Computed values

At the RPBE on r2SCAN geometries level, the point defect Na_{Nb} in NbSi2 in P6222, #180 (rich limits from the elemental reference phases or the onset of spontaneous vacancy formation, neglecting secondary compound phases) (remark: not checked against measurements) shows a defect formation energy of dissolved Na, Nb-rich chemical potentials, bulk Na reference of 4.14 eV and a defect formation energy of dissolved Na, Si-rich chemical potentials, bulk Na reference of 2.56 eV.

At the PBEsol on r2SCAN geometries level, the point defect Sc_{Ta} in Ta5N6 in P63/mcm, #193 (most favorable crystallographically distinct site) (remark: not checked against measurements) shows a dissolution energy of Sc with elemental bulk Sc and Ta as reference states of -2.52 eV.

At the DFT-HSE06 level, the point defect Te_{S} in ordered GeSe0.75S0.25 in P-1, #2 (atomically ordered alloy, each species in equilibrium with its pure elemental phase) (remark: not checked against measurements) shows a defect formation enthalpy with the Fermi energy at midgap of 0.56 eV, a favored charge state for the Fermi level at the gap center of 0.00 e and a formation energy in the 0 charge state with the Fermi level at the valence band maximum of 0.56 eV.

According to r2SCAN+rVV10, the band of the O-H stretch of weakly hydrogen-bonded OH bonded to Al (one mode per cell) at the reacting site after the step O-H* + HfCl4 → O-HfCl3* + HCl on amorphous Al2O3 surface model (OH coverage = 7.2 nm⁻²) (cell covering 1.1 square nanometres) (remark: not checked against measurements; one small patch, and a learned potential made the glass; other bonds also changed, which the equation doesn't show; the product may have lower forms) has an out-of-plane IR intensity per cell of 0.1 km/mol.

At the HSE06 on r2SCAN geometries level, the 3C polytype of SiC (F-43m) with vanadium substituting for 3.12% of the silicon at a dopant density of 1.5×10²¹ cm⁻³ (periodic dopant array, charge state q = 0, cell fixed to the undoped r2SCAN lattice, local symmetry -42m, no SOC) (remark: not checked against measurements; another form is close in energy, and other methods may prefer it) shows a mean energy of the second-lowest minority-spin V d level in the conduction band relative to the VBM of 3.63 eV, a band bottom of the second-lowest minority spin V d resonance in the conduction band relative to EV of 3.63 eV, a top of the second-lowest minority-spin V d state within the conduction band, measured from the VBM of 3.63 eV, a filling of the second-lowest minority-spin V d level in the conduction band of 0.0 % and a V site share of the second-lowest spin-minority V d resonance in the conduction band of 80 %.

At the r2SCAN with a full core hole level, an O atom (neighbours Zn at 1.93 Å (which has 5 O), Zn at 1.95 Å (4 O), Ga at 2.05 Å (5 O), In at 2.47 Å (4 O); 3.47 Å from the defect) at an O vacancy (charge 0; the missing O was bonded to 1 In, 1 Ga and 1 Zn; nearest metals Ga at 1.5 Å, In at 1.8 Å, Zn at 2.5 Å, Ga at 3.3 Å and Ga at 3.5 Å) in amorphous In-Ga-Zn oxide (In:Ga:Zn = 1:4:1) (1 eV broadening, energy scale calibrated to ZnO's measured peak) (remark: not checked against measurements; a learned potential made the glass) shows an O K-edge σ_abs at peak 1 of 3 of 1.06 Mb, a maximum cross-section σ_max of O K-edge absorption peak 2 of 3 of 0.82 Mb and an O K-edge XANES peak cross-section (peak 3 of 3) of 0.42 Mb.

According to DFT-HSE06, interstitial Ta in MgZnO2 in Pmc21 (an ordered alloy) (remark: a lower state may be missing; spin-orbit coupling matters here, and is left out; less sure for a partly filled d or f shell; an unsure finite-size correction; the host's gap may be too narrow; this method missed its lab check) has a charge-state transition level (5+/3+) referenced to the VBM of 2.13 eV and a charge-state transition level (5+/3+) under the CBM of 1.74 eV.

At the B2GP-PLYP-D3(BJ)//ωB97X-D3(BJ) level, the gas-phase ion-pair formation e⁻ + CrO2Et2 → Cr(O)Et2⁺ (rearranged) + O⁻ + e⁻ (remark: not checked against measurements; the double hybrid and the other functionals disagree; spin-contaminated) shows a 0 K thermochemical threshold energy of 12.32 eV.

At the HISS level, the N_{i}–As_{N} center in wurtzite GaN (spin state with total moment 0 μB for defect charge +1 and 1 μB for defect charge 0, metastable form of the defect at charge +1) (remark: the pair isn't bound at some charges; such barriers missed their lab check, and real ones can be far lower) shows a classical barrier for electron capture at charge state +1 (configuration-coordinate diagram) of 1.37 eV, an electron capture barrier from Marcus theory (initial charge state +1) of 1.51 eV, a classical activation energy for hole capture at charge 0, from the CC diagram of 0.90 eV and a Marcus barrier height for hole trapping at the defect with charge 0 of 0.73 eV.

At the HISS level, the V_{O}–Ag_{Zn} center in B4 ZnO (N↑ − N↓ equivalent to 0 μB at q = +1 and 1 μB at q = 0) (remark: one charge is never the lowest (negative U); such barriers missed their lab check, and real ones can be far lower) shows a classical activation energy for hole capture at charge 0, from the CC diagram of 0.49 eV.

According to HSE06 on r2SCAN+rVV10 geometries, a heterobilayer of PtSSe over GaS, AbbA CbA stacked, with the PtSSe layer's S, Pt and Se planes in that order going up (site order bottom to top, uppercase = anion, coherently strained layers) (remark: not checked against measurements) has an E_VBM − E_vac (top-side vacuum, k at 0.23 of Γ→K) of -5.713 eV, a layer-resolved VBM weight (layer 1, numbered bottom to top) of 47 %, a layer-resolved VBM weight (layer 2, numbered bottom to top) of 53 %, a lowest conduction-band energy referred to the vacuum above (at 0.46 of the way from the zone centre to M) of -3.847 eV, a layer-projected weight of the conduction band minimum (CBM) on layer 1 from the bottom of 3 % and a layer-projected weight of the conduction band minimum (CBM) on layer 2 from the bottom of 97 %.

At the r2SCAN+rVV10 level, a freestanding (111)-oriented monoclinic HfO2 (P21/c) thin film with a thickness of 6 cation layers (yttrium doping in the innermost layers, 2 Y in place of Hf plus 1 O vacancy per 49 Å², bare surfaces) (remark: not checked against measurements) shows a dopant formation energy with bixbyite Y2O3 as source and monoclinic HfO2 as sink of 0.773 eV per Y and an absolute change in vacuum-level offset upon doping of 0.24 eV.

According to DFT-HSE06, the Sc_{Hf}–Mg_{Hf} center in HfO2 in Pca21, #29 (charge 0, spin 1/2, about C1 symmetry, nucleus: O with 2 Hf at 2.12 to 2.16 Å and 1 Mg at 2.43 Å, with the most spin) (remark: a lower, rearranged state exists; the electron may be partly the host's own) has a l = 1 component of the spin population in the atom's PAW sphere of 0.650 electrons.

At the DFT-r2SCAN level, the recoil ejection of Mo from the surface of initially bare Mo(100), then modified (added N: 10.1 per nm²) (kick along the outward normal to the Mo atom, which has 9 Mo-Mo and 4 Mo-N bonds to the surface and lies 0.25 Å below the highest atom, 0.79 nm² cell at 0 K) shows a mean length of the Mo-Mo bonds anchoring it to the surface, before the kick of 3.05 Å, a mean Mo–N anchoring bond length, pre-kick of 2.25 Å, a pre-kick Bader charge of the kicked Mo of 0.98 e, an average net atomic charge (Bader) per Mo atom bonded to it before the recoil is applied of 0.57 e and an average net atomic charge (Bader) per N atom bonded to it before the recoil is applied of -1.32 e.

According to DFT-r2SCAN, Cu in place of Ni at the NiAl(110)/AlN(000-1) (wurtzite, N-terminated) coincidence interface (area per solute 0.93 nm², supercell with 8:11 surface cells, rotation angle 12.4°, in-plane strains in AlN of 3.7% and -2.7%) (remark: not checked against measurements; an idealized interface, with no sites tried inside the AlN; the conductor would break within itself first) has a free-surface segregation energy from a substitutional site in bulk NiAl (negative if bound), solute on the NiAl fracture surface of -0.64 eV.

According to HSE06 on r2SCAN+rVV10 geometries, Nd-doped polar orthorhombic ZrO2 (Pca2₁) with Nd on 6.25% of cation sites and charge-compensating vacancies on 1.56% of O sites (film orientation (001), biaxial strain +2%, one Zr30Nd2O63 SQS, switching path: uniform, via tetragonal) (remark: the band's highest image may be no saddle; the tetragonal structure is distorted; 4f levels left out) has a computed VBM–CBM gap (at the transition state) of 4.93 eV.

According to transition-state theory on HSE06-D3(BJ)//r2SCAN+rVV10 with a CCSD(T) cluster correction, the reaction Ge-O-H* + TiCl4 → Ge-O-TiCl3* + HCl (next cycle's ligand exchange; following O-H* + GeCl4 → O-GeCl3* + HCl and then O-GeCl3* + H2O → O-GeCl2(OH)* + HCl and then O-GeCl2(OH)* + H2O → O-GeCl(OH)2* + HCl and then O-GeCl(OH)2* + H2O → O-Ge(OH)3* + HCl; the grafted Ge is bonded to one O of the surface) on SiO2(101) (α-cristobalite, 4.9 single silanols/nm²) (calculated in a cell of 1.63 square nanometers) (remark: r2SCAN+rVV10 missed its lab check on barriers) has a base-10 logarithm of the forward reaction rate constant (s⁻¹) from the adsorbed complex at 300 °C of 6.9 and a base-10 logarithm of the forward reaction rate constant (s⁻¹) from the adsorbed complex at 400 °C of 7.9.

According to PBEsol on HSE06 geometries, the point defect Be_{C} in diamond (C) (charge +1, spin 3/2, about Td symmetry, nucleus: C with 4 C at 1.54 Å, 4.36 Å from the atom with the most spin, mean of 12 alike) has an isotropic ¹³C hyperfine coupling constant of -0.85 MHz, an anisotropic ¹³C HFC A_aniso (A∥ = A_iso + 2A_aniso) of 0.22 MHz and a local spin population from Voronoi analysis of 0.004 electrons.

At the DFT-r2SCAN level, diffusion of Re through the fcc Rh lattice (remark: this method missed its lab check) shows an energy difference between substitutional Re and the most stable state of Re there of 0.00 eV.

At the RPBE//rev-vdW-DF2 level, the reaction Ir(hfac)(CO)2* + O* → Ir(CF3C(O)CC(CF3)O)(CO)2* + OH* on Ir(100) (hfac: hexafluoroacetylacetonate) (remark: this method puts whole depositions too far uphill) shows a reaction energy at infinite separation of the adsorbed species of -0.36 eV.

According to PBEsol on r2SCAN geometries, Cr diffusion by exchange with a vacancy in TiAl3 in I4/mmm, #139 (Cr on an Al site next to an Al vacancy, the lowest-energy complex having Cr shifted to Ti's site, μ limits set by elemental references or spontaneous vacancies, other phases excluded) (remark: the same calculation in r2SCAN missed its lab check; an upper bound; diffusion in real samples may be far faster) has an activation energy for diffusion including vacancy formation in the titanium-rich limit of 2.70 eV and an activation energy for diffusion including vacancy formation in the aluminum-rich limit of 3.24 eV.

According to PBEsol on HSE06 geometries, the H_{i}–Mg_{Al} center in wurtzite AlN in P63mc, #186 (charge -1, spin 1/2, about Cs symmetry, nucleus: Mg with 4 N at 2.02 to 2.05 Å, part of the defect, 2.32 Å from the atom with the most spin) (remark: this charge is never the stable one; the isotropic part lacks core polarization) has a ²⁵Mg Fermi contact term a_iso of -0.95 MHz and a b(²⁵Mg) = (A∥ − a)/2 of -0.22 MHz.

At the binary-encounter-Bethe (BEB) theory on Hartree-Fock orbitals with an ωB97M-V threshold level, gaseous NbF4(OtBu) (name: (tert-butoxo)tetrafluoroniobium) (remark: not checked against measurements) shows a σ_max (total electron-impact ionization) of 17.5 Å² and an electron energy E_max at peak ionization cross section of 99 eV.

According to r2SCAN+rVV10, an adsorbed Si monomer on TiN(111) precovered with one monolayer of F in the positions of the next N atoms (remark: the adatom is metastable, as it's lower once it enters or rearranges the surface; functionals disagree on its spin; an idealized termination) has a shortest adatom–F bond length at the global-minimum site of 1.73 Å, an adsorption height at the most stable site, measured from the clean surface's topmost atom of 1.01 Å, a net atomic charge from Bader analysis at the most stable site of 0.21 e and a magnitude of the adatom's Hirshfeld magnetic moment (spin only) at the lowest-energy site of 0.00 μB.